DFT results

DFT (PBEsol) gives Mn₂Fe₃(001) surface (C2/m, monoclinic) (4.4 Å thick) a work function Φ of 3.97 eV.